DFT results

HSE06 gives an N vacancy with added F near the interface of Al2O3 on GaN(0001) (0.9 Å into the GaN from interface 2, the N face, (000-1), of GaN against Al2O3) (remark: one site in one model; a lower state of another sort isn't counted; not checked against measurements) an energy gained by binding F, relative to interstitial F 5.1 Å into GaN, for E_F at the GaN valence-band edge of 5.11 eV.